DFT results

Within r2SCAN, an O atom (bonded to 2 In and 2 Zn at 1.91 to 2.15 Å) in a-InGaZnO₄ at a low density of 4.75 g/cm³ (sample 1, generated by quenching, no defect introduced) (remark: such values missed their lab check; a learned potential made the glass) is found to have a C_Q(¹⁷O) of 1.18 MHz and an asymmetry η_Q of the quadrupole coupling tensor of 0.67.